{"compound": "SiS2F12", "space_group": "R-3, No. 148", "method": "HSE06", "calculated Eg [eV]": 7.25}
{"compound": "CF8S", "space_group": "Cmc21, No. 36", "system": "element: S", "method": "BSE on r2SCAN", "redshift of the first sulfur K-edge peak from the conduction band onset by the Bethe-Salpeter equation [eV]": 8.2, "linear dichroism at the S 1s absorption edge [Mb]": 1.95}